| formula | case | method | remark | (+/-) transition level below the conduction band [eV] |
|---|---|---|---|---|
| F_O in amorphous Ga-Zn oxide (Ga:Zn = 5:1) | at the oxygen site bound to gallium at 1.80 and 1.83 Å and to zinc at 2.03 Å before defect formation | HSE06 (relaxed in HSE06) | a learned potential made the glass; not checked against measurements; one site in one model; the ion has left its site, so it's more like an interstitial near a neutral vacancy | -0.02 |